Y2CI2 (R-3m) / HSE06+D3 / theoretical energy gap: 1.16 eV
HgZn2S2Se (P3m1, trigonal), (11-20) surface, film thickness 7.9 Å / SCAN+rVV10 / theoretical energy gap: 1.76 eV
CdGa2HfO6 (P-3m1, trigonal), (11-20) surface, film thickness 6.8 Å / PBEsol / theoretical energy gap: 1.77 eV
Fe7Ir (I4/mmm, tetragonal), (100) surface, film thickness 10.1 Å / HSE06 / theoretical energy gap: 0.00 eV
CuGe (P6_3/mmc, hexagonal) / HSEsol+SOC / theoretical energy gap: 0.00 eV
NaPoSe2 (I4_1/amd, tetragonal), (001) surface, film thickness 11.9 Å / HSE06 / theoretical energy gap: 0.00 eV
MgRh2Al (P4/mmm, tetragonal), (110) surface, film thickness 6.4 Å / HSE06 / theoretical energy gap: 0.00 eV
Ba2IrAu (R3m, rhombohedral) / optPBE-vdW / theoretical energy gap: 0.00 eV
ScPtGaAl, slab model of the (110) surface, approximately 12 Å thick, indexed in the unit cell of the ordered structure / HSE06 / theoretical energy gap: 0.00 eV
CsCdTlCl6 (P312, trigonal), (11-20) surface, film thickness 10.2 Å / HSE06 / theoretical energy gap: 3.40 eV
Co2ZnGe (P4/mmm) / HSEsol / theoretical energy gap: 0.00 eV
TaMnRuGa (F-43m, cubic) / OFR2 / theoretical energy gap: 0.00 eV
Hf2WTiTe8 (C2/m) / LDA / theoretical energy gap: 0.00 eV
CoPt3Al4 (Im-3m, cubic) / r2SCAN / theoretical energy gap: 0.00 eV
PdPt2Zn2O8 (C2, monoclinic) / r2SCAN / theoretical energy gap: 1.18 eV
Cu4Al (C2/m, monoclinic) / PBEsol / theoretical energy gap: 0.00 eV
BaGaGeH (P3m1, trigonal), (11-20) surface, film thickness 6.5 Å / HISS+SOC / theoretical energy gap: 0.53 eV
Ti2TaGe6 (C222), (001) surface, 20.2 Å film / HISS / theoretical energy gap: 0.00 eV
Nb2WTiO8 (Cmmm), (100) surface, 10.2 Å film / HSEsol / theoretical energy gap: 0.00 eV
Rh3Cu7 (C2/m, monoclinic) / HSEsol / theoretical energy gap: 0.00 eV
Hf2NbZr3GeSi2 (Amm2, orthorhombic) / HSE06 / theoretical energy gap: 0.00 eV
NbW4S10 (Cm), sheet, 2 layers / HSE12s / theoretical energy gap: 0.00 eV
La3FeAl3Si2 (P-62m), (10-10) surface, 6.1 Å film / HISS / theoretical energy gap: 0.00 eV
Au2SnBi (Pmmn, orthorhombic), (100) surface, film thickness 11.0 Å / HSE06 / theoretical energy gap: 0.00 eV
TiRhCoSn (F-43m), (110) surface, 4.4 Å film / GAM (remark: not the ground state) / theoretical energy gap: 0.00 eV
Ta8Pd, slab model of the (100) surface, with a thickness of about 10 Å / HSE06 / theoretical energy gap: 0.00 eV
ordered Ca0.5Sr0.5Cd (R3m, rhombohedral) / HSE06 / theoretical energy gap: 0.00 eV
YAuAgIn (Imm2, orthorhombic) / WC / theoretical energy gap: 0.00 eV
Sc2WBiO8 (Cmmm, orthorhombic), (010) surface, film thickness 3.4 Å / HSE06 / theoretical energy gap: 0.00 eV
Mn2Co8Al3In3 (Pm, monoclinic) / r2SCAN / theoretical energy gap: 0.00 eV
Cd2HgTe3, slab model of the (010) surface, roughly 14 Å in thickness, corresponding to a {110} face of the cubic parent / HISS / theoretical energy gap: 1.88 eV
FeGeOSe (Pca21) / vdW-DF-cx (remark: not the ground state) / theoretical energy gap: 0.00 eV